Calculated properties

| formula | system | functional | remark | result |
|---|---|---|---|---|
| InGaZnO4 in a low-density amorphous state at 4.75 g/cm³ | Ga atom (bonded to 4 O; 3.95 Å from the defect) at an O vacancy holding one H (charge -1; as H on metal; the missing O was bonded to 3 In; nearest metals In at 2.0 Å, In at 2.2 Å, In at 2.3 Å, Ga at 3.2 Å and Zn at 3.6 Å) | HSE06 on r2SCAN geometries | such values missed their lab check; a learned potential made the glass; it may ionize in a larger cell; metals trap two of the electrons, and in HSE06 such forms are almost never as stable as charge +1 | quadrupole coupling C_Q of ⁷¹Ga -8.3 MHz |
| gallium zinc oxide (amorphous, 1 Ga per 2 Zn) | Ga atom (bonded to 5 O; 3.46 Å from the defect) at interstitial H (charge -1; as a hydroxyl; nearest metals Ga at 2.3 Å, Zn at 2.4 Å, Ga at 2.7 Å, Ga at 2.8 Å and Zn at 2.9 Å) | HSE06 on r2SCAN geometries | such values missed their lab check; a learned potential made the glass; metals trap two of the electrons, and in HSE06 such forms are almost never as stable as charge +1 | quadrupole coupling C_Q of ⁷¹Ga -10.1 MHz |
| indium gallium oxide (amorphous, 1 In per 1 Ga) | Ga atom (bonded to 4 O; 3.24 Å from the defect) at interstitial H (charge -1; as H on metal; nearest metals Ga at 1.6 Å, Ga at 2.5 Å, Ga at 2.5 Å, In at 2.9 Å and Ga at 3.2 Å) | LAK on r2SCAN geometries | such values missed their lab check; a learned potential made the glass; usually not the lowest form at this charge; the sign means little, as η is near 1 | quadrupole coupling C_Q of ⁷¹Ga 30.9 MHz |
| gallium zinc oxide (amorphous, 1 Ga per 1 Zn) | Ga atom (bonded to 4 O at 1.81 to 1.89 Å) (the lower in coupling of 2 such), pristine, quenched model 1 | r2SCAN with semicore states | such values missed their lab check; a learned potential made the glass | quadrupole coupling C_Q of ⁷¹Ga 13.5 MHz |
| gallium zinc oxide (amorphous, 5 Ga per 1 Zn) | Ga atom (with a share of the trapped electrons; neighbours O at 1.89, 1.90, 1.95 and 2.10 Å; nearest metal Ga at 2.38 Å; 1.45 Å from the defect) at an O vacancy holding one H (charge -1; as H on metal; the missing O was bonded to 2 Ga and 2 Zn; nearest metals Ga at 1.4 Å, Ga at 1.7 Å, Ga at 2.1 Å, Ga at 3.0 Å and Ga at 3.6 Å) | HSE06 on r2SCAN geometries | such values missed their lab check; a learned potential made the glass; metals trap two of the electrons, and in HSE06 such forms are almost never as stable as charge +1; the sign means little, as η is near 1 | quadrupole coupling C_Q of ⁷¹Ga -13.3 MHz; field-gradient asymmetry η 0.91 |
| amorphous Ga2O3 | Ga atom (bonded to 4 O; 3.64 Å from the defect) at interstitial H (charge -1; as a hydroxyl; nearest metals Ga at 2.6 Å, Ga at 2.6 Å, Ga at 2.8 Å, Ga at 2.9 Å and Ga at 3.1 Å) | HSE06 on r2SCAN geometries | such values missed their lab check; a learned potential made the glass; metals trap two of the electrons, and in HSE06 such forms are almost never as stable as charge +1; includes a lasting rearrangement of the glass | quadrupole coupling C_Q of ⁷¹Ga -21.4 MHz |
| amorphous multicomponent oxide with In, Ga and Zn cations in a mole ratio of 1:3:2 | Ga atom (bonded to 4 O at 1.79 to 1.89 Å), pristine, quenched model 2 | r²SCAN | such values missed their lab check; a learned potential made the glass | quadrupole coupling C_Q of ⁷¹Ga -17.0 MHz; field-gradient asymmetry η 0.57 |